First-principles data

methylated a-SiO$_2$ representing SiOCH, with surface densities of 2.8 nm⁻² for Si-CH$_3$ and 1.4 nm⁻² for OH, reaction OH* + Si(OH)(OtBu)3 → C12H27O4Si* + H2O (Si(OH)(OtBu)3 = tris(tert-butoxy)(hydroxy)silane) at a full inhibitor layer of (dimethylamino)trimethylsilane (bound by SiMe3(NMe2) + H* → SiC3H9* + C2H7N; 0.7 per nm²), 1.45 nm² of surface per supercell
functional: r2SCAN+rVV10
remark: not checked against measurements; one patch of a glass that a learned potential made; the slab may have a lower form
transition-state energy (relative to the separated reactants): 0.89 eV
activation barrier (from the adsorbed state): 1.83 eV
shift of the transition-state energy by the inhibitor (inhibited less uninhibited surface, each at its best site): 0.50 eV
reaction energy (from the separated reactants to the adsorbed products): 0.47 eV
reaction energy (from the separated reactants to the separated products): 0.31 eV

clean (100)-oriented TiN surface, reaction MoO2Cl2 → MoO2Cl2* (between the inhibitors) at a full inhibitor layer of 2,2,6,6-tetramethyl-3,5-heptanedione (enol) (bound by Hthd → C11H19O2* + ½ H2; 1.7 per nm²), 1.78 nm² of surface per supercell
functional: optB88-vdW//r2SCAN+rVV10
remark: not checked against measurements; its electronic state is in doubt; the top may be a constrained point on the way into the layer
transition-state energy (relative to the separated reactants): -1.14 eV

clean Ru(0001) surface, reaction Hf(NMe2)4 → Hf(NMe2)3* + NMe2* (Hf(NMe2)4 = tetrakis(dimethylamido)hafnium) at a full inhibitor layer of butyltrihydroxysilane (bound by Si(nBu)(OH)3 → SiC4H11O3* + ½ H2; 5.1 per nm²), less one molecule per cell,, 1.57 nm² of surface per supercell
functional: r2SCAN+rVV10
remark: not checked against measurements; from a constrained structure, not a true saddle; the reference layer relaxed to a lower form
transition-state energy (relative to the separated reactants): 2.98 eV
activation barrier (from the adsorbed state): 3.61 eV
shift of the transition-state energy by the inhibitor (inhibited less uninhibited surface, each at its best site): 6.17 eV

amorphous MoO$_3$ with an OH density of 4.1 nm⁻², as a model of native Mo oxide, reaction Ru(EtCp)2 → C14H17Ru* + H* (by C-H scission, and then H2O leaves to the gas; Ru(EtCp)2 = bis(ethylcyclopentadienyl)ruthenium) at a full inhibitor layer of butanethiol (bound by BuSH + OH* → C4H9S* + H2O; 4.1 per nm²), less one molecule per cell,, 1.46 nm² of surface per supercell
functional: rev-vdW-DF2//r2SCAN+rVV10
remark: not checked against measurements; one patch of a glass that a learned potential made
transition-state energy (relative to the separated reactants): 1.06 eV
activation barrier (from the adsorbed state): 1.95 eV
shift of the transition-state energy by the inhibitor (inhibited less uninhibited surface, each at its best site): 0.80 eV
reaction energy (from the separated reactants to the adsorbed products): 0.13 eV
reaction energy (from the separated reactants to the separated products): 1.61 eV

bare Cu(111), reaction [C6H6N]* + Ru(acac)2(CO)2 → acac* + [C6H6N]Ru(acac)(CO)2 (Ru(acac)2(CO)2 = bis(acetylacetonato)dicarbonylruthenium) at a full inhibitor layer of aniline (bound by aniline → C6H6N* + ½ H2; 5.4 per nm²), less one molecule per cell,, 1.48 nm² cell
functional: optB88-vdW//r2SCAN+rVV10
remark: not checked against measurements; a surface atom is drawn up, over an unknown barrier; an inhibitor lifts off the surface, over an unknown barrier; from a constrained structure, not a true saddle
transition-state energy (relative to the separated reactants): 2.06 eV
activation barrier (from the adsorbed state): 2.84 eV

bare CoSi$_2$(111) with the surface stacking sequence Si/Co/Si, reaction RuO4 → RuO3* + O* (with further changes of bonds), 1.10 nm² of surface per supercell
functional: r2SCAN+rVV10
remark: this method missed its lab check on barriers; a higher saddle may lie on the way; a structure isn't fully relaxed; other bonds change too
transition-state energy (relative to the separated reactants): -6.91 eV
largest barrier from a minimum on the path itself: 0.38 eV

rutile SnO$_2$(110) with 4.7 nm⁻² terminal OH and 4.7 nm⁻² bridging OH, reaction O-H* + HfCp(NMe2)3 → O-Hf(NMe2)3* + CpH (with further changes of bonds; HfCp(NMe2)3 = (cyclopentadienyl)tris(dimethylamido)hafnium), 1.29 nm² of surface per supercell
functional: rev-vdW-DF2//r2SCAN+rVV10
remark: r2SCAN+rVV10 missed its lab check on barriers; a higher saddle may lie on the way; a lower path may exist; sensitive to the slab's thickness
transition-state energy (relative to the separated reactants): 0.23 eV

a-HfO$_2$ (6.7 OH/nm²), reaction [CH3S]* + HfCl4 → Cl* + [CH3S]HfCl3 at a full inhibitor layer of methanethiol (bound by MeSH + OH* → CH3S* + H2O; 3.3 per nm²), 1.19 nm² of surface per supercell
functional: HSE06-D3(BJ)//r2SCAN+rVV10
remark: not checked against measurements; from a constrained structure, not a true saddle; one patch of a glass that a learned potential made; the constraint may raise the top; the products lie above the transition state
transition-state energy (relative to the separated reactants): -0.69 eV